Simulation summary

La4As2TeS(110) surface (space group Imma), 6.1 Å thick film; DFT-HSE06; work function Φ 2.8 eV
silver fluoride (space group P6_3/mmc); DFT-PBEsol; electronic density of states near the Fermi level (within about 0.4 eV) 0.534 states/eV per atom
Ti5Si (space group Cmmm), (100) surface, 3.9 Å film; r2SCAN+rVV10; surface energy per unit area 2.0 J m-2
Ti6Ta2Mo (space group P-3), neutral titanium antisite on the tantalum site, 27-atom simulation cell, with respect to the elemental phases; r2SCAN+SOC; defect formation enthalpy ΔH_f -0.2 eV